Calculated properties

* GaN(10-10), with one F on each top Ga and one H on each top N, after adsorbing 2.0 HF per nm², reaction HF(g) → HF(surface, split or whole), 0.99 nm² cell: rev-vdW-DF2//r²SCAN+rVV10 (remark: not checked against measurements) mean reaction energy (from zero up to this coverage) -0.50 eV, mean reaction energy (from 1.0 per nm² up to this coverage) -0.51 eV
* F/Ag(111) with 27.8 F atoms nm⁻² adsorbed on the originally clean surface, reaction F(g) → F(surface), 0.86 nm² cell: rev-vdW-DF2//r²SCAN+rVV10 (remark: r2SCAN+rVV10 missed its lab check; a rebuilt layer, which a real surface needn't reach) mean reaction energy (from zero up to this coverage) -3.34 eV